{"compound": "amorphous In-Zn oxide (In:Zn = 1:3)", "system": "O atom (neighbours Zn at 1.93 Å (which has 4 O), Zn at 1.94 Å (4 O), Zn at 1.94 Å (4 O), In at 2.26 Å (6 O)), defect-free, quenched sample 5", "method": "LAK ΔSCF on r2SCAN geometries", "remark": "not checked against measurements; a learned potential made the glass", "EB(O 1s) − ⟨EB(O 1s, defect-free film)⟩ [eV]": -0.21}
{"compound": "clean Al(111) surface", "system": "O atom (bonded to 3 Al of the surface) of reacted Mo(CO)6 (split into C6MoO5 (on Al) and O (on Al)), θ = 0.91 nm⁻²", "method": "r2SCAN ΔSCF on r2SCAN+rVV10 geometries", "remark": "not checked against measurements; other products may be lower", "O 1s XPS chemical shift (work function of the adsorbate-free surface added) from O bound to C in gas-phase molybdenum hexacarbonyl [eV]": -4.84, "initial-state part of the O 1s shift (relative to O bonded to C in gaseous hexacarbonylmolybdenum, after adding the adsorbate-free surface's work function) [eV]": -2.47, "final-state (screening) part of the O 1s shift (relative to O bonded to C in gaseous hexacarbonylmolybdenum, after adding the adsorbate-free surface's work function) [eV]": -2.37}
{"compound": "C", "space_group": "Fd-3m", "system": "N on C's site next to O on C's site, charge -1, Cs symmetry, atom: the defect's N, with 3 C as neighbours", "method": "RPBE at r2SCAN's lattice", "Einstein frequency along the stiffest axis (all other atoms fixed) [1/cm]": 1017}
{"compound": "interstitial O near the interface of SiO2 on the polar faces of 4H-SiC (model 3)", "system": "0.7 Å into the amorphous SiO2 from interface 1, the Si face, (0001), of 4H-SiC against SiO2, bonded to 1 C + 1 Si at charge +2, bonded to 2 Si at charge -2, Fermi level at the VBM of 4H-SiC, against O2 molecules", "method": "DFT (r2SCAN)", "remark": "one site in one model; a charge may be bound only by the small cell; not checked against measurements", "formation energy for a defect charge of -1 [eV]": -0.61}
{"compound": "a-InGaZnO (In:Ga:Zn = 1:3:6)", "system": "O atom (bonded to 3 Zn; 3.10 Å from the defect) at an O vacancy (charge 0; the missing O was bonded to 1 Ga and 3 Zn; nearest metals Ga at 1.6 Å, Zn at 1.7 Å, Zn at 1.8 Å, Zn at 2.7 Å and Zn at 3.0 Å)", "method": "DFT (r2SCAN)", "remark": "not checked against measurements; a learned potential made the glass; with the core hole its sign may differ", "initial-state ΔBE(O 1s) vs. the O mean in the defect-free film [eV]": -0.26, "O 1s binding energy shift in the initial-state approximation, relative to the same atom without the defect [eV]": -0.10}
{"compound": "NiAl", "space_group": "Pm-3m", "system": "randomly placed Zn atoms on Al sites, 6.1 per 100 lattice sites, or 12% of the Al sites", "method": "LDA on PBEsol geometries", "g(EF), electronic density of states per atom at the Fermi level [states/(eV atom)]": 0.42}
{"compound": "HCl-covered Cu2O(111) (4.8 HCl/nm², initially bare)", "system": "reaction HCl(g) → HCl(surface, split or whole), A = 1.24 nm² per surface cell", "method": "RPBE//r2SCAN+rVV10", "remark": "not checked against measurements; a rebuilt layer, which a real surface needn't reach", "average reaction energy from zero to this coverage [eV]": -1.24, "mean energy of reaction for raising the coverage from 2.4 per nm² to this value [eV]": -1.01}
{"compound": "ordered Hf0.5Zr0.5O2", "space_group": "Pc, no. 7", "system": "Al_Hf–Si_Hf pair, polar orthorhombic phase, Hf and Zr in alternate (001) planes, charge 0, spin 1/2, about C1 symmetry, nucleus: Zr with 7 O at 2.05 to 2.32 Å, 3.44 Å from the atom with the most spin", "method": "r2SCAN on HSE06 geometries", "remark": "a lower, rearranged state exists; the isotropic part is numerically unsure by about 3 MHz; the isotropic part lacks core polarization; in a test radical the isotropic part was over 25% off the all-electron value", "isotropic component of the ⁹¹Zr hyperfine tensor [MHz]": 3.78}
{"compound": "aqueous-phase reaction of HF2⁻ with SiH2(SiH3)-SiH3 (Si cluster model) that breaks the Si-Si bond", "system": "explicit solvation by 2 further H2O, 1 mol dm⁻³ etchant, by an associative mechanism", "method": "PBE0-D3(BJ)/SMD//B3LYP-D4", "remark": "this method missed its lab check; in ωB97M-V/SMD it lies below a neighboring minimum, so is no barrier from that side", "ΔG‡ of TS2 (Si–Si scission, 25 °C) measured from the separated reactants [kJ mol⁻¹]": 98.9}
{"compound": "alpha-aluminum(III) oxide", "space_group": "R-3c, no. 167", "system": "Ca_Al–V_O pair, q = +2, S = 1/2, approximately C1 symmetry", "method": "PBEsol on HSE06 geometries", "spin population summed over all Al atoms [electrons]": -0.01, "spin population summed over all Ca atoms [electrons]": 0.00, "spin population summed over all O atoms [electrons]": 1.01}
{"compound": "plasma-free, thermal ALD of MnP-type RhSi on its own Si-terminated (011) face (indexed with b < a < c), dosing [RhCl(CO)2]2 before SiH3Cl", "system": "doses: 10 Pa for 2 s then 100 Pa for 10 s, with 5 s purges", "method": "a mean-field microkinetic model on RPBE//rev-vdW-DF2 (worse than guessing on published processes)", "remark": "this model missed its lab check; growth from the precursor alone may be false; the model has no sink for the precursor's carbon, so any that stays limits growth; some by-products' volatility is assumed; saturation is unsure, as dense layers rebuild the surface; self-limited growth; the amount may depend on the film's assumed reach; the deposit may be partly another silicide or the metal", "net growth per cycle (GPC) of Rh at 200 °C [atoms/nm²]": 2.6, "net growth per cycle (GPC) of Si at 200 °C [atoms/nm²]": 2.1}
{"compound": "CH2CHCHCH adsorbed on Ir(100)", "method": "rev-vdW-DF2", "minimum adsorbate–surface C–Ir distance [Å]": 2.04, "carbon–hydrogen bond length in the adsorbate [Å]": 1.10, "longest intra-adsorbate C-C bond length [Å]": 1.49}
{"compound": "O vacancy near the interface of SiO2 deposited on the polar faces of Al0.25Ga0.75N", "system": "amorphous SiO2 on Al0.25Ga0.75N(0001) (metal polarity), interface 1, 1.0 Å into the SiO2, site with 1 bonds to Al and 1 to Si", "method": "hybrid DFT (HSE06)", "remark": "one site in one model; a metastable level; this method missed its lab check", "Et − Ev (+1/0), Al0.25Ga0.75N [eV]": 1.85, "(+1/0) charge transition level below the CBM of Al0.25Ga0.75N [eV]": 1.87, "(+1/0) charge transition level above the VBM of amorphous SiO2 [eV]": 2.85, "(+1/0) charge transition level below the CBM of amorphous SiO2 [eV]": 4.62}
{"compound": "a-HfO2 terminated by OH at an areal density of 6.7 nm⁻²", "system": "band of the bend of OH bonded to two Hf (mixed with the Hf-O stretch of OH bonded to two Hf; symmetric Hf-O stretch of OH bonded to two Hf; the 6th highest in wavenumber of 7 such; one mode per cell) at the reacting site after the step O-HfCl3* + H2O → O-HfCl2(OH)* + HCl (earlier: HfCl4 binds at O-H and loses Cl as HCl), A_cell = 1.2 nm²", "method": "r2SCAN+rVV10", "remark": "not checked against measurements; one small patch, and a learned potential made the glass; the product may have lower forms", "infrared band strength per cell for out-of-plane polarisation [km/mol]": 4.5}
{"compound": "bare Ti(0001) surface", "system": "ordered monolayer of the thiol C10H5F17S (R-SH → RS* + ½ H2, R = 1H,1H,2H,2H-perfluorodecyl), 2.69 molecules/nm², 1 per cell", "method": "rev-vdW-DF2", "remark": "not checked against measurements; r2SCAN+rVV10's magnetism here may be an artefact; without spin, though the layer may be magnetic", "energy of reaction per attached molecule starting from the unfunctionalised substrate and the gas (negative if downhill) [eV]": -3.60, "ΔE_rxn per unit area (vs uncoated surface + gas, negative if exothermic) [eV/nm²]": -9.7}
{"compound": "non-crystalline In-Ga oxide of metal composition In:Ga = 1:2", "system": "O atom (bonded to 3 Ga; 3.41 Å from the defect) at interstitial H (charge -1; as H on metal; nearest metals Ga at 1.5 Å, In at 2.7 Å, Ga at 2.8 Å, Ga at 3.5 Å and Ga at 3.6 Å)", "method": "DFT (r2SCAN)", "remark": "such values missed their lab check; a learned potential made the glass; usually not the lowest form at this charge; includes a lasting rearrangement of the glass", "¹⁷O quadrupole coupling C_Q (eQV_zz/h) [MHz]": 6.30, "electric-field-gradient (EFG) asymmetry η": 0.34}